{"compound": "InSn2(001) surface", "space_group": "I4/mmm", "system": "14.7 Å thick film", "method": "HSE06", "remark": "doubtful", "density of states N(E) averaged over approximately EF ± 0.2 eV [states/eV per atom]": 0.423}
{"compound": "CaMnAsH", "space_group": "P4/nmm", "system": "(100) surface, 3.8 Å film", "method": "HSE06", "density of states N(E) averaged over approximately EF ± 0.2 eV [states/eV per atom]": 0.182, "spin polarization near the Fermi level [%]": 40.44, "largest single-site spin moment (m_max) [Bohr magnetons]": 3.660}
{"compound": "Ti2Co2Pd", "space_group": "P4/mbm", "system": "(100) surface, 13.5 Å film", "method": "HSE06", "density of states N(E) averaged over approximately EF ± 0.2 eV [states/eV per atom]": 0.584}
{"compound": "Ru4CoAl5(110) surface", "space_group": "P4/mmm", "system": "6.3 Å thick film", "method": "r2SCAN+rVV10", "density of states N(E) averaged over approximately EF ± 0.2 eV [states/eV per atom]": 0.724, "spin polarization near the Fermi level [%]": -21.16, "largest single-site spin moment (m_max) [Bohr magnetons]": 1.401}
{"compound": "HfAlC2(110) surface", "space_group": "P4/mmm", "system": "13.5 Å thick film", "method": "MGGAC", "density of states N(E) averaged over approximately EF ± 0.2 eV [states/eV per atom]": 0.581}
{"compound": "Zr2PtPdGa2", "space_group": "P-6m2", "method": "HSE06", "density of states N(E) averaged over approximately EF ± 0.2 eV [states/eV per atom]": 0.482}
{"compound": "Ti2Ni2Al", "space_group": "P4/mbm", "method": "HSEsol", "density of states N(E) averaged over approximately EF ± 0.2 eV [states/eV per atom]": 0.403}
{"compound": "Pt2Sn", "space_group": "I4/mmm", "method": "r2SCAN", "density of states N(E) averaged over approximately EF ± 0.2 eV [states/eV per atom]": 0.334, "avg. Fermi velocity vF [10⁵ m/s]": 10.92}
{"compound": "Ta6Ni7(10-11) surface", "space_group": "R-3m", "system": "8.2 Å thick film", "method": "HISS", "density of states N(E) averaged over approximately EF ± 0.2 eV [states/eV per atom]": 0.635}
{"compound": "Sc2IrPt(110) surface", "space_group": "P4/mmm", "system": "6.8 Å thick film", "method": "HISS", "remark": "doubtful", "density of states N(E) averaged over approximately EF ± 0.2 eV [states/eV per atom]": 0.494}
{"compound": "CaIrP", "system": "(100) film, about 8 Å thick (on the ordered crystal's own axes), with Ba for the outermost Ca", "method": "HSE06", "density of states N(E) averaged over approximately EF ± 0.2 eV [states/eV per atom]": 0.326, "spin polarization near the Fermi level [%]": 26.72, "largest single-site spin moment (m_max) [Bohr magnetons]": 0.105}
{"compound": "TiWCu", "space_group": "P4/nmm", "method": "r2SCAN", "density of states N(E) averaged over approximately EF ± 0.2 eV [states/eV per atom]": 0.480}